{"compound": "NiCu5In2", "space_group": "P4/mmm", "method": "r2SCAN+rVV10", "density of states N(E) averaged over approximately EF ± 0.4 eV [states/eV per atom]": 0.369}
{"compound": "ScPd2Ni", "space_group": "P4/mmm", "system": "Cu substituting for Ni, 25% Cu", "method": "PBEsol", "density of states N(E) averaged over approximately EF ± 0.4 eV [states/eV per atom]": 0.788, "spin polarisation near the Fermi level [%]": -14.19, "total magnetic moment per cell [Bohr magnetons]": 0.617, "maximum atom-resolved spin moment [Bohr magnetons]": 0.203}
{"compound": "Ba2V2O5", "space_group": "P4/mmm", "system": "Ti substituting for V, 1 in 8", "method": "OFR2", "density of states N(E) averaged over approximately EF ± 0.4 eV [states/eV per atom]": 0.413, "spin polarisation near the Fermi level [%]": 68.81, "maximum atom-resolved spin moment [Bohr magnetons]": 1.974}
{"compound": "La2Ag2SiSn", "space_group": "P3m1", "system": "neutral V_Si center, supercell size: 24 atoms", "method": "HSE06", "remark": "doubtful: the cells may differ in a second way, such as a distortion that only some of them made, so their differences needn't come from the stated change", "density of states N(E) averaged over approximately EF ± 0.4 eV [states/eV per atom]": 0.355}
{"compound": "Cu4NiAgAl6", "space_group": "I4/mmm", "method": "r2SCAN", "density of states N(E) averaged over approximately EF ± 0.4 eV [states/eV per atom]": 0.203}
{"compound": "BaRu2BP", "space_group": "I4mm", "system": "neutral O_i center, supercell size: 25 atoms", "method": "PBEsol", "density of states N(E) averaged over approximately EF ± 0.4 eV [states/eV per atom]": 0.313}
{"compound": "Zn3Sb2", "space_group": "P-1", "system": "S_Sb center (site 2 of 2), on 1 of 12 sublattice sites", "method": "r2SCAN", "density of states N(E) averaged over approximately EF ± 0.4 eV [states/eV per atom]": 0.098}
{"compound": "Ca3Ru4Ge4", "space_group": "I-43m", "system": "neutral V_Ru center, supercell size: 44 atoms", "method": "LDA", "density of states N(E) averaged over approximately EF ± 0.4 eV [states/eV per atom]": 0.524}